Simulation summary

simple cubic bismuth by DFT-LDA -> elastic constant C44 6.55 GPa, Poisson's ratio (Hill average) 0.336; vs measured: Bi (rhombohedral): Poisson's ratio 0.33 (polycrystal, derived from measured elastic moduli)
barium yttrium chromium oxide BaYCr₃O₇ (space group Cmm2, no. 35) by PBE+U -> net magnetic moment 0.75 μB/atom